triclinic CaFe2(P2O7)2 in P-1, (01-1) slab, terminated by O over O and O and, on the other side, terminated by 2 O over O by r²SCAN+U -> average surface energy of the two slab faces 0.81 J/m^2, filled surface-state position with respect to the VB maximum 0.28 eV, unoccupied surface-state depth (E_c − E_ss) 0.24 eV, mean tensile surface stress τ (in-plane average) 1.3 N/m
K2GeSe3 in P-1, Se vacancy, site 2i at 0.37 0.81 0.92 by DD-RSH-CAM (remark: further charges may be stable) -> (2+/+) CTL above the VBM 0.94 eV, (2+/+) CTL below the CBM 2.69 eV, (+/0) CTL above the VBM 1.35 eV, (+/0) CTL below the CBM 2.29 eV